At the r2SCAN0 level, a neutral In-on-Sb antisite (next to 1 Al and 3 In) in InAlSb2 (P3m1) (36-atom cell) shows a largest spin moment on one atom of 0.253 μB.